Calculated properties

We ran HSE06 on vacancy-assisted diffusion of substitutional Zn on Ga sites in GaP (path: the lowest for long-range travel, charge -4) (remark: the pair may not be bound; not checked against measurements) and found that its migration barrier is 2.05 eV.